Al2InAs3 [Cmc21] (+0.75% uniaxial strain along [001]) was studied in r²SCAN+rVV10, where its calculated band gap equals 1.64 eV. In4SnTe4 [Pa-3] was studied in HSEsol, where its calculated band gap equals 1.22 eV. Within BEEF-vdW, Nb2Co4Si3 [P-3m1] (on the lattice of Nb2Co4Al3) is found to have a calculated band gap of 0.00 eV. Within LDA, CuAsN2 [I-42d] is found to have a calculated band gap of 0.00 eV. AgPbSeF [P4/nmm] was studied in PBEsol, where its calculated band gap equals 1.15 eV. Within HSE06, Al3AsSeS2 [Cm] is found to have a calculated band gap of 0.00 eV. Within HSE06, Ni3GeSe4 [Fmm2] is found to have a calculated band gap of 0.00 eV. C5H4N2O2 [P21/m] was studied in r²SCANh, where its calculated band gap equals 3.99 eV. Pb5GeO8 [P-1] (+2% biaxial strain in the (001) plane, other dimensions held) was studied in HSE06, where its calculated band gap equals 3.26 eV. Within HSE12, TiAgZn2 [Fm-3m] is found to have a calculated band gap of 0.00 eV. Within PBEsol, Au2Cu2O3 [I41/amd] (on the lattice of Ag2Cu2O3) is found to have a calculated band gap of 0.00 eV. Ti3TaNb2GeSi2 [Amm2] was studied in HSE06, where its calculated band gap equals 0.00 eV. Hf4CrAlN2 [P-6m2] was studied in HSE06 (remark: doubtful), where its calculated band gap equals 0.00 eV. HfZrInAl [P4mm] was studied in MVS, where its calculated band gap equals 0.00 eV. Within HSE06, PuSn3 [Pm-3m] (remark: not the ground state) is found to have a calculated band gap of 0.00 eV. Within GAM, Fe5Co5PtNi [Imm2] is found to have a calculated band gap of 0.00 eV. VTe2 [P-6m2] (no spin) was studied in rev-vdW-DF2, where its calculated band gap equals 0.00 eV. Within revPBE0, Ag2ZnSiSTe3 [Cm] is found to have a calculated band gap of 1.63 eV. Hf3SnS7Se [P3m1] was studied in r²SCAN+D3(BJ), where its calculated band gap equals 0.85 eV. Within r²SCAN-L, cubic ZrO2 [Fm-3m] is found to have a calculated band gap of 3.50 eV. When ZrO2 (Fm-3m) is measured, the band gap is 5.7 eV (cubic). Within HSE06, CaMgCu2Al2 [P-3m1] is found to have a calculated band gap of 0.00 eV. Within r²SCAN, Zr3Ru2Cu [Cmmm] (on the lattice of Zr3Fe2Cu) is found to have a calculated band gap of 0.00 eV. Within HSE06, SrCa3Ti4O12 [Amm2] is found to have a calculated band gap of 3.62 eV. Within HLE16, CSe2 [P42/mnm] is found to have a calculated band gap of 2.68 eV. MgCd4S4Te [R3m] (-1.2% uniaxial strain along [0001]) was studied in PBEsol (remark: doubtful: the gap is so narrow that the bands may be crossed or inverted), where its calculated band gap equals 0.03 eV. Within PBEsol, In2Ga2BAs5 [R3m] (-1.5% biaxial strain in the (0001) plane) is found to have a calculated band gap of 0.00 eV. Within PBEsol, In2Ga3Al2N7 [R3m] is found to have a calculated band gap of 0.56 eV. Within TM, CdHfF6 [R-3] is found to have a calculated band gap of 5.98 eV. Within PBEsol, SrPb2Te3 [P-3m1] (on the lattice of SrCa2Te3) is found to have a calculated band gap of 1.05 eV. Within LDA, HfSnPt2Se8 [C2/m] is found to have a calculated band gap of 0.00 eV. Within HSE12s, Lu4Sc2RhO12 [P1] is found to have a calculated band gap of 1.27 eV. PtI2Br [C2/c] (-2% biaxial strain in the (001) plane) was studied in r²SCAN0, where its calculated band gap equals 1.83 eV.